Simulation summary

Mn on the Si site (Mn_Si) in 3C-carborundum (space group F-43m) (defect conc. 1E20/cm3, q = +1, 2 unpaired e⁻, excl. free-carrier scattering) was studied in r²SCAN + T-matrix and Boltzmann transport (remark: this method missed its lab check on dopants that give free carriers; the defect's scattering is probably a little low; leaves out scattering by the defect's spin or reorientation; may not be converged in the phonon mesh), where its relative reduction in κph (300 K) equals 45 % and its increase in thermal resistivity at 300 K equals 1.6 m K/kW.